DFT results

We ran PBEsol on CdZrF6 (P-31c) (-1.5% biaxial strain parallel to (0001)) and found that its computed lowest direct bandgap is 5.877 eV.

We ran PET-OMAD-S+D3(BJ) (machine-learned potential) on CS2 (P4_2/mnm) (at p = 0.5 GPa) and found that its elastic stiffness coefficient c44 is 5.45 GPa and its VRH Poisson's ratio is 0.320.

When SiGeO4 (I-4) (+3.6% [100]/[001] shear strain) is calculated with HSEsol, the computed lowest direct bandgap is 6.767 eV.

We ran r2SCAN on Ru6Cu2IrCo6 (Cm) (-1.6% [001] uniaxial strain) (remark: not the ground state) and found that its maximum distance from Co to its first-shell neighbors is 2.644 Å and its average transverse strain is 0.369 %.

When Ba2Cu6In (P-3m1) (on the lattice of Ba2Ag6In) is calculated with r2SCAN, the reflectivity R(λ = 589 nm) is 59.67 %, the 589 nm refractive index is 1.950, the imaginary refractive index (589 nm) is 3.262, the 193 nm refractive index is 0.762 and the imaginary refractive index (193 nm) is 1.289.

When VRh3 (Pm-3m) is calculated with LDA, the incompressibility is 303 GPa.

When BaSn5 (P6/mmm) is calculated with PBEsol (remark: without LO-TO splitting), the highest phonon wavenumber at q = 0 (without LO–TO splitting) is 131 cm⁻¹.

When NbPtGa (P-62m) is calculated with r2SCAN, the computed electronic band gap is 0.00 eV.